Calculated properties

AgGaSe2(103) [I-42d] covered by AgAlSe2(103) [I-42d], lattice match 4 was studied in r²SCAN+rVV10, where its work of separation equals 1.35 J/m², its shortest distance across equals 2.38 Å and its interface dipole equals 0.58 eV.